Calculated properties

We ran B2GP-PLYP-D3(BJ)//ωB97X-D3(BJ) on gaseous SiMe2(nBu) (name: butyldimethylsilicon) and found that its adiabatic electron affinity is 0.85 eV.
We ran PBE0-D3(BJ)//ωB97X-D3(BJ) on gaseous hfac (name: the neutral radical of the hexafluoroacetylacetonato ligand) (remark: this method's mean absolute error is over its lab check's limit) and found that its adiabatic electron affinity is 3.99 eV.
We ran ωB97M-V//ωB97X-D3(BJ) on gaseous CH3CHCH2CH2P(O)(OH)2 (remark: not checked against measurements) and found that its adiabatic electron affinity (the anion is rearranged) is 3.34 eV.
We ran B2GP-PLYP-D3(BJ)//ωB97X-D3(BJ) on gaseous CHFClBr (name: bromochlorofluoromethane) (remark: not checked against measurements) and found that its adiabatic electron affinity (the anion is in loosely held pieces) is 1.08 eV.
We ran CCSD(T)//ωB97X-D3(BJ) on gaseous pyridazine (remark: more diffuse functions might bind the anion more; the ion is at best metastable; a dipole-bound anion wouldn't show in this basis) and found that its adiabatic electron affinity is -0.07 eV.
When gaseous BH(NH2) (name: amidohydridoboron) is calculated with B2GP-PLYP-D3(BJ)//ωB97X-D3(BJ) (remark: not checked against measurements; more diffuse functions might bind the anion more; the ion is at best metastable), the adiabatic electron affinity is -0.26 eV and the anion vertical detachment energy is -0.03 eV.
We ran ωB97M-V//ωB97X-D3(BJ) on gaseous TiCl4(PMe3) (name: tetrachloro(trimethylphosphine)titanium) (remark: not checked against measurements; far from the other functionals) and found that its adiabatic electron affinity is 2.81 eV and its anion vertical detachment energy is 3.16 eV.
We ran ωB97M-V//ωB97X-D3(BJ) on gaseous AuCl(PMe3) (name: chloro(trimethylphosphine)gold) (remark: not checked against measurements; the ion is at best metastable; a dipole-bound anion wouldn't show in this basis) and found that its adiabatic electron affinity (the anion is in loosely held pieces) is -0.57 eV.
We ran CCSD(T)//ωB97X-D3(BJ) on gaseous TaOI2 (name: diiodooxotantalum) (remark: not checked against measurements; a ground state's spin is unsure) and found that its adiabatic electron affinity is 1.96 eV.
We ran ωB97M-V//ωB97X-D3(BJ) on gaseous HfCl3(PH3) (name: trichloro(phosphine)hafnium) (remark: not checked against measurements; a ground state's spin is unsure) and found that its adiabatic electron affinity is 1.04 eV.
We ran ωB97M-V//ωB97X-D3(BJ) on gaseous LaCl(SMe) (name: chloro(methanethiolato)lanthanum) (remark: not checked against measurements) and found that its adiabatic electron affinity is 1.11 eV.
We ran r2SCAN-D4//ωB97X-D3(BJ) on gaseous ZnEt(NEtMe) (name: ethyl(ethylmethylamido)zinc) (remark: not checked against measurements; the ion is at best metastable) and found that its adiabatic electron affinity is -0.22 eV and its anion vertical detachment energy is 0.53 eV.